Computed values

Q: What does SCAN give for 2H-SiC (initially wurtzite) (remark: doubtful: it includes the strain energy of another functional's geometry)?
A: The energy relative to the R3m structure is -723.4 meV/atom.

Task: estimate the LAK result for HfPb4Ge5 [I-4].
Answer: volume 33.7 Å³ per atom

Task: estimate the Stillinger-Weber (force field) result for 2H-ZnSe (+3% (0001) biaxial strain).
Answer: lowest optical phonon at the zone centre (negative if imaginary) 71.55 cm⁻¹

Task: estimate the r2SCAN result for Sc2Ta2Al3 [P6/mmm] (-1% biaxial strain in the (0001) plane).
Answer: density of states within about 0.2 eV of the Fermi level 0.533 states/eV per atom

Task: estimate the PBEsol result for B27 TiSi (uniaxial strain ε = +1% along [001]).
Answer: density of states within about 0.2 eV of the Fermi level 0.322 states/eV per atom

Task: estimate the HSE03 result for Ba8As4OH2 [I4/mmm].
Answer: theoretical band gap 1.04 eV

Task: estimate the LAK result for Ti3Sn [Cmcm].
Answer: density of states within about 0.2 eV of the Fermi level 0.819 states/eV per atom

Q: What does PET-MAD-S 1.6+D3(BJ) (machine-learned potential) give for ordered Cd0.5Zn0.5Cl2 [C2/m] (+2.4% (100) biaxial strain)?
A: The volume is 23.5 Å³ per atom.

Q: What does PBEsol give for Ga5As4Sb [Cm] (remark: doubtful: the gap is so narrow that the bands may be crossed or inverted)?
A: The theoretical smallest direct gap is 0.120 eV.

Task: estimate the HSE06@PBE result for Na3SrYSe4 [P-43m].
Answer: theoretical smallest direct gap 3.394 eV

Q: What does MACE-MPA-0 (machine-learned potential) give for Sc3GaAl2N6 [Cm]?
A: The volume is 12.6 Å³ per atom.

Q: What does PBEsol0 give for ordered MgTi0.5Hf0.5O3 [R3]?
A: The theoretical band gap is 6.30 eV.

Task: estimate the LDA result for Au3Sn2Bi2 [Cm] (at 9 GPa).
Answer: density of states within about 0.2 eV of the Fermi level 0.372 states/eV per atom

Q: What does SevenNet-l3i5 (machine-learned potential) give for NiCu [Pm-3m]?
A: The volume is 11.1 Å³ per atom.

Q: What does HSE06 give for a two-dimensional (2D) nanosheet of HgGeTe2 (remark: doubtful)?
A: The electron affinity is 4.97 eV.

Q: What does r2SCAN+rVV10 give for SnCuS2 [P4mm] (at 2 GPa)?
A: The lattice constant a is 4.577 Å, the lattice constant c is 11.68 Å, the density is 5.013 g/cm³, the mean distance to the nearest neighbour is 2.448 Å and the mean distance from the Cu site to its 4 nearest neighbours is 2.312 Å.

Task: estimate the PBEsol result for WCoGe2Si2 [P4/mmm].
Answer: volume 13.4 Å³ per atom

Task: estimate the PBE result for LaInGa [P-6m2] (remark: doubtful: it includes the strain energy of another functional's geometry).
Answer: energy of formation -0.55 eV per atom

Q: What does PBEsol give for LiNa2SbI6 [P4/m]?
A: The volume is 37.2 Å³ per atom.

Q: What does PBEsol give for AuAgSn [R3m] (remark: doubtful)?
A: The mean Fermi velocity is 9.721 10⁵ m/s.

Q: What does PBEsol give for Zr4O7Te [Pmm2] (uniaxial strain ε = -1.2% along [010])?
A: The volume is 14.0 Å³ per atom.

Q: What does r2SCAN+rVV10 give for BiVN2Br2 [Amm2]?
A: The largest spin moment on one atom is 2.127 μB.

Task: estimate the PBEsol+D3(BJ) result for ordered NaIn0.5Al0.5 [F-43m].
Answer: density of states within about 0.2 eV of the Fermi level 0.162 states/eV per atom and mean Fermi velocity 6.207 10⁵ m/s

Experimentally, HfB2 (P6/mmm) has a band gap of 0 eV (a metal, no gap).
Task: estimate the PBE+SOC result for AlB2-type HfB2 [P6/mmm].
Answer: theoretical band gap 0.00 eV

Task: estimate the r2SCAN+D3(BJ) result for Li4MgZnSiGeO8 [Pm].
Answer: volume 10.2 Å³ per atom

Task: estimate the PBE+D3(BJ) result for NbWS2Se2 [P3m1] (+1% (0001) biaxial strain).
Answer: density of states within about 0.2 eV of the Fermi level 0.474 states/eV per atom, energy relative to the unstrained cell 2.611 meV/atom and mean in-plane stress, positive in tension 2.317 GPa

Task: estimate the PBE result for Ca2TaSnO6 [P4/mmm].
Answer: volume 13.7 Å³ per atom

Q: What does PBE give for ordered ScGa0.5Al0.5O3 [P-6m2] (uniaxial strain ε = -0.8% along [0001])?
A: The theoretical smallest direct gap is 3.529 eV.

In experiments on unstrained Na2CO3 (C2/m), the refractive index is 1.535 (powder).
Q: What does PBE give for Na2CO3 [C2/m] (+3% (010) biaxial strain)?
A: The mean electronic relative permittivity is 2.293 and the long-wavelength refractive index (mean over directions) is 1.514.

Q: What does PET-OMat-S (machine-learned potential) give for ordered W0.5Mo0.5GeSi [Cm] (-1% (001) biaxial strain)?
A: The energy relative to the unstrained cell is 4.341 meV/atom and the mean in-plane stress, positive in tension is -4.894 GPa.

Task: estimate the PBEsol result for Er2CH2 [I-4m2].
Answer: net moment 1.16 μB per atom

Task: estimate the PBE+D3(BJ) result for In5Ga2PAs6 [R3m].
Answer: energy of formation -0.20 eV per atom